Computed values

* OsHf3 in I-42m, (110) surface plane: DFT (r2SCAN) WF 3.75 eV
* RbHf2Se6 in Immm, (013) surface: r²SCAN+rVV10 WF 4.46 eV